Computed values

Q: What does transition-state theory on r²SCAN+rVV10 give for the reaction Mo(cht)(CO)3 → Mo(cht)(CO)2* + CO (Mo(cht)(CO)3 = tricarbonyl(cycloheptatriene)molybdenum) on amorphous HfO2 with 6.7 OH per nm² (1.19 nm² cell, gas at 10 Pa) (remark: this method missed its lab check on sticking probabilities; one patch of a glass that a learned potential made; the saddle may be that of another motion)?
A: The log10 of the net rate per site in s⁻¹, ignoring competing reactions (150 °C) is -8.0, the log10 of the net rate per site in s⁻¹, ignoring competing reactions (250 °C) is -6.9, the log10 of the net rate per site in s⁻¹, ignoring competing reactions (350 °C) is -6.2 and the log10 of the net rate per site in s⁻¹, ignoring competing reactions (450 °C) is -5.6.

Q: What does transition-state theory on rev-vdW-DF2//r²SCAN+rVV10 give for the reaction HfCl4 → HfCl3* + Cl* at a full inhibitor layer of ethanol (bound by EtOH → C2H5O* + ½ H2; 4.7 per nm²) on pristine Cu(111) (1.48 nm² supercell, gas pressure 10 Pa) (remark: not checked against measurements; an inhibitor lifts off the surface, over an unknown barrier; from a constrained structure, not a true saddle; includes a rearrangement of the surface; the inhibitors move aside, over an unknown barrier; the top may be a constrained point on the way into the layer; with estimated vibrations)?
A: The log10 of the net rate per site in s⁻¹, ignoring competing reactions (150 °C) is -2.6, the log10 of the net rate per site in s⁻¹, ignoring competing reactions (250 °C) is -2.1 and the log10 of the net rate per site in s⁻¹, ignoring competing reactions (350 °C) is -1.6.

Task: estimate the transition-state theory on rev-vdW-DF2//r²SCAN+rVV10 result for the reaction Ru(EtCp)(NC4H4) → Ru(EtCp)* + NC4H4* (Ru(EtCp)(NC4H4) = (ethylcyclopentadienyl)(pyrrolyl)ruthenium) at a full inhibitor layer of acetylacetone (enol) (bound by Hacac → C5H7O2* + ½ H2; 3.4 per nm²) on bare TiN(100) surface (1.78 nm² supercell, gas pressure 10 Pa) (remark: not checked against measurements; a surface atom is drawn up, over an unknown barrier; from a constrained structure, not a true saddle; its electronic state is in doubt; the final products' energy is unknown; with estimated vibrations).
Answer: log10 of the net rate per site in s⁻¹, ignoring competing reactions (150 °C) -76.9, log10 of the net rate per site in s⁻¹, ignoring competing reactions (250 °C) -62.4 and log10 of the net rate per site in s⁻¹, ignoring competing reactions (350 °C) -52.6

Task: estimate the transition-state theory on r²SCAN+rVV10 result for the reaction C5H7N2* + H2O → IMe + OH* at a full inhibitor layer of 1,3-dimethylimidazol-2-ylidene (bound by IMe → C5H7N2* + ½ H2; 3.8 per nm²) on pristine Ru(0001) (1.57 nm² supercell, gas pressure 10 Pa) (remark: this method missed its lab check on layers' densities and losses; may be too slow, as its settled product isn't used; the loss may only thin the layer; with estimated vibrations).
Answer: log10 of the net rate per site in s⁻¹, ignoring competing reactions (150 °C) -16.8, log10 of the net rate per site in s⁻¹, ignoring competing reactions (250 °C) -12.1, log10 of the net rate per site in s⁻¹, ignoring competing reactions (350 °C) -8.9 and log10 of the net rate per site in s⁻¹, ignoring competing reactions (450 °C) -6.6